MoAl₃Cu₂ [P4/mmm, No. 123] | PET-MAD-S 1.6 (machine-learned potential) | energy of formation: -0.16 eV/atom
Ag₂ZnSiS₄ [Pmn2₁, No. 31] | PBEsol+D3 | lowest optical phonon at the zone centre (negative if imaginary): 19.46 cm⁻¹